DFT results

compound; symmetry; method; long-wavelength refractive index; high-frequency dielectric constant; refractive index n (λ = 589 nm); Δn (long-wavelength limit); optical anisotropy Δn (589 nm); threshold energy for direct absorption of 1 per micrometer [eV]
AgRhS2; P21/m; r2SCAN shifted to the HSE06 gap; 3.24; 10.5; 4.20; 0.020; 0.356; 1.96